Calculated properties

Q: What does r2SCAN give for Cu2YSi2 (P4/nmm)?
A: The density is 5.80 g/cm³, the energy above competing phases is 74 meV/atom, the cohesive energy is 4.81 eV/atom and the states at Fermi level is 0.33 per eV per atom.

Task: estimate the r2SCAN result for Cu11Cs14O13 (P1).
Answer: calculated least direct gap 1.03 eV

Task: estimate the r2SCAN result for PdGeF8 (C2).
Answer: magnetic moment 0.00 μB per atom

Q: What does r2SCAN give for AlInS3 (R3c)?
A: The formation energy is -0.95 eV per atom.

Task: estimate the r²SCAN+rVV10 result for Mo2BrF5 (Cm).
Answer: magnetic moment 0.00 μB per atom

Task: estimate the r2SCAN result for ZnNi3 (I4/mmm).
Answer: formation energy -0.11 eV per atom

Task: estimate the r2SCAN result for NaCl3 (Pm-3n).
Answer: formation energy -0.78 eV per atom

Task: estimate the r2SCAN result for TaNa3O4 (C2/c).
Answer: magnetic moment 0.00 μB per atom